Simulation summary

With PBEsol, we obtain for Bi2ScFeO6 (R3) a largest spin moment on one atom of 3.876 μB.
Calculations on VSi3 (Pm-3n) with PBEsol yield a formation energy of -0.05 eV per atom.
Calculations on Zn4GeSi3N8 (P-4) with LDA yield a volume of 10.3 Å³ per atom.
Calculations on Mg3FeB8 (Cmmm) (+1% biaxial strain in the (001) plane) with r2SCAN (remark: doubtful) yield an energy relative to the unstrained cell of 2.206 meV/atom and a mean in-plane stress, positive in tension of 3.963 GPa.
With PBE, we obtain for Ba2LaSbO6 (R-3) (+2% biaxial strain in the (0001) plane) (remark: doubtful) an electron effective mass of 0.68 electron masses.
Calculations on vacancy-ordered double perovskite Rb2ZrCl6 (Fm-3m) with HSE06 yield a calculated band gap of 4.96 eV.
With r2SCAN, we obtain for SbGa2As3 (P3m1) a lowest optical phonon at the zone centre (negative if imaginary) of 17.65 cm⁻¹.
Calculations on LiSr2Co3O6 (Fmmm) with r2SCAN yield a largest spin moment on one atom of 1.400 μB.